monoclinic HfO2 in P21/c, interstitial Au, net spin 0 μB at charge +3 and 1 μB at charge +2 | HSE06 (remark: one charge is never the lowest (negative U); such energies were too low in their lab check) | photon energy of vertical emission on electron capture at charge +3, if radiative 2.13 eV | optical ionization energy (vertical) for electron detrapping from charge +2 4.85 eV